Calculated properties

nitrogen incorporated in place of oxygen in an amorphous InGaZnO₄ network quenched at 3 kelvin per picosecond, mean over sites, EF = E_CBM, vs. ½N₂ and ½O₂ / HSE06 (remark: a learned potential made the glass; not checked against measurements, and a related check on crystals missed; a single hole may be bound too weakly) / formation energy at charge 0 4.70 eV
an extra Cl atom in amorphous Ti35Si22N43, mean over cells, no tunneling / PBEsol + harmonic transition-state theory on rescaled r²SCAN geometries and vibrations (remark: not checked against measurements; a most stable site has a host atom moved to another place, and a lower one may have been missed; mostly host atoms move at a saddle, so the prefactor is poor; the glass itself settled at a site, which makes this unsure; the chain of hops may not join up in DFT; for H in metallic glasses such barriers are mostly above the measured ones; a learned potential made the glass; may be off by several orders of magnitude) / log10 of the diffusion coefficient in m²/s at 25 °C -64.4 / log10 of the diffusion coefficient in m²/s at 100 °C -52.8 / log10 of the diffusion coefficient in m²/s at 400 °C -32.4